DFT results

formula & symmetry & case & theory & remark & result \\
\hline
BSiSbN4 & R3 & - & HSE03 & - & calculated band-gap energy 3.75 eV \\
potassium hexachlorocadmate & No. 167 & - & HSE & - & calculated direct band gap 5.558 eV \\
Pt$_{3}$Zr$_{2}$ & No. 139 & - & GGA-PBEsol & - & electronic density of states near the Fermi level (within about 0.2 eV) 0.509 states/eV per atom \\
Sn4GeTe5 & R-3m & - & PET-OMat-S (machine-learned potential) & - & Hill shear modulus 21.68 GPa; modulus of elasticity (Hill average) 55.01 GPa; elastic modulus C$_{11}$ 66.25 GPa; elastic modulus C$_{12}$ 18.21 GPa; elastic modulus C$_{13}$ 33.03 GPa; elastic modulus C$_{33}$ 56.31 GPa \\
AlIn$_{2}$Se$_{3}$ & No. 1 & - & evGW0@r2SCAN & - & calculated band-gap energy 2.20 eV \\
GeHg$_{2}$Te$_{4}$ & No. 121 & - & PET-OMAD-S (machine-learned potential) & without LO-TO splitting & top zone-centre optical mode 221 cm^-1 \\
Ge$_{2}$Sb$_{2}$Se$_{5}$ & No. 164 & P-3m1 order with 43% unlike pairs & r2SCAN+rVV10 & - & relative energy vs. the P$\bar{3}$m1 ordering with 29% heteroatomic pairs 11.65 meV per atom \\
Ba$_{3}$HfNb$_{2}$O$_{9}$ & No. 164 & - & vdW-DF-cx & - & electronic density of states near the Fermi level (within about 0.4 eV) 0.240 states/eV per atom \\